Calculated properties

HfSiO4 (hafnium(IV) silicate) (#109), at 15 gigapascals / revTPSS / m_e*: 1.40 mₑ
ordered MoSe1.5Te0.5 (#156) / LDA / m_e*: 0.62 mₑ
CdZnSi2O6 (#146), +4.5% biaxial strain parallel to (0001) / PBE+D3(BJ) / m_e*: 0.27 mₑ
CsH2SbO4 (#4) / mBJ / m_e*: 1.03 mₑ
AlB5P6 (#38) / LDA / m_e*: 0.17 mₑ
Li2HfF6 (lithium hexafluorohafnate) (#162) / GGA-PBEsol (remark: doubtful) / m_e*: 3.68 mₑ
rutile hafnium(IV) oxide / LDA / m_e*: 0.72 mₑ
Zn4GeSiO8 (#82), +2% axial strain in the [110] direction / GGA-PBE / m_e*: 0.29 mₑ
ordered Hf0.25Ti0.75O2 (#111) / optB88-vdW / m_e*: 1.94 mₑ
PbSrTi2O6 (P4/mmm), on the lattice of PbCaTi2O6 / r²SCAN (remark: doubtful) / m_e*: 0.65 mₑ
HfZrSnO6 (#156) / GGA-PBE / m_e*: 0.68 mₑ
RbAu3Se2 (P-3m1), +3.6% biaxial strain in the (0001) plane / revPBE / m_e*: 0.35 mₑ
In4AlPAs4 (#8), -2% biaxial strain parallel to (010) / r²SCAN / m_e*: 0.06 mₑ
In5AlP6 (#8) / PBE+D3 / m_e*: 0.08 mₑ
ScCu2InO4 (#149) / GGA-PBEsol / m_e*: 0.62 mₑ
Ge4SSe3 (Cc) / rev-vdW-DF2 / m_e*: 0.25 mₑ